Calculated properties

[SevenNet-0 (machine-learned potential)] MnFe3 [P-6m2], (11-20) surface, 7.3 Å film: surface energy σ = 2.2 J/m²